Computed values

compound  symmetry  system  theory  remark  result
a-HfO$_{2}$ (6.7 OH/nm²)  -  bis(ethylcyclopentadienyl)ruthenium adsorbed on a full inhibitor layer of trimethoxy(propyl)silane (bound by Si(nPr)(OMe)3 + H* → SiC5H13O2* + CH4O; 2.5 per nm²), less one molecule per cell,, supercell area 1.19 nm², p$_{gas}$ = 10 Pa  transition-state theory on HSE06-D3(BJ)//r2SCAN+rVV10  not checked against measurements; one patch of a glass that a learned potential made; with estimated vibrations  log10 of the equilibrium fractional coverage by the intact molecule, ignoring reactions (250 °C) -4.4
InGaZnO$_{4}$ in the amorphous phase  -  O atom (neighbours Ga at 1.87 Å (which has 4 O), Ga at 1.90 Å (4 O), In at 2.13 Å (5 O); 2.42 Å from the defect) at an O vacancy (charge +2; the missing O was bonded to 3 In and 1 Ga; nearest metals In at 2.2 Å, Ga at 2.4 Å, In at 2.4 Å, In at 2.6 Å and Ga at 3.4 Å)  LAK with a full core hole on r2SCAN geometries  such values missed their lab check; a learned potential made the glass  shift of the onset of the O K-edge absorption (relative to the same atom without the defect) 0.16 eV; shift of the centroid of the O K-edge absorption (relative to the same atom without the defect) -0.37 eV
otherwise H-covered Si(001)-2×1  -  band of the B-Cl stretch of Cl bonded to B (mixed with the Si-B stretch of B bonded to two Cl and Si; one mode per cell) at the reacting site after the step BCl3(g) → BCl2* + Cl* (at the two atoms of one dimer (bare Si and bare Si)), 2.4 nm² cell  rev-vdW-DF2  not checked against measurements; the product may have lower forms  infrared intensity (per cell, field normal to the surface) 38 km/mol
a 3-atom Ag cluster on hydroxylated α-Al2O3(0001), with 15.3 bridging OH per nm²  -  lowest form found, unreacted with the surface  r2SCAN+rVV10  this method missed its lab check  binding energy per atom against isolated adatoms (positive if bound) 0.80 eV; energy to detach one atom as an isolated adatom 0.82 eV; energy per atom relative to the bulk metal 1.73 eV; binding energy per atom against free atoms (positive if bound) 1.45 eV
amorphous SiO2 with 4.1 OH per nm²  -  reaction Ru(tmm)(CO)3 → Ru(tmm)(CO)2* + CO (Ru(tmm)(CO)3 = tricarbonyl(trimethylenemethane)ruthenium) at a full inhibitor layer of acetic acid (bound by AcOH + OH* → C2H3O2* + H2O; 3.4 per nm²), 1.45 nm² cell  r2SCAN+rVV10  not checked against measurements; one patch of a glass that a learned potential made; the slab has a lower form  reaction energy (from the separated reactants to the adsorbed products) 0.91 eV; reaction energy (from the separated reactants to the separated products) 1.19 eV
Cu  Fm$\bar{3}$m, cubic  pair of substitutional titanium atoms on the Cu sublattice, periodic simulation cell of 108 sites  RPBE on rescaled r2SCAN geometries  the same calculation in r2SCAN missed its lab check on indium's pairs in Cu and Ag; the interaction reaches far, so further shells and periodic images may matter  binding energy (of the most stable configuration found, positive if they attract) 0.116 eV
Y,F-codoped monoclinic ZrO$_{2}$ (P21/c) with Y on 12.5% of cation sites and F on 6.25% of anion sites  -  fully relaxed Zr$_{28}$Y$_{4}$O$_{60}$F$_{4}$ supercell, one special quasi-random structure  DFT-HSE06  not checked against measurements  shortest edge of the pseudocubic cell 5.207 Å; middle edge of the pseudocubic cell 5.218 Å; longest edge of the pseudocubic cell 5.363 Å
a-Si$_{3}$N$_{4}$ (F: 4.3 nm⁻², NH: 4.3 nm⁻²)  -  reaction Mo(CO)6 → Mo(CO)5* + CO, 1.16 nm² of surface per supercell  ωB97M-V//r2SCAN+rVV10  not checked against measurements; its edge-sharing tetrahedra may be unusually reactive; one patch of a glass that a learned potential made; the slab has a lower form  reaction energy (from the separated reactants to the adsorbed products) -0.14 eV; reaction energy (from the separated reactants to the separated products) 0.11 eV; desorption energy of the gaseous product 0.25 eV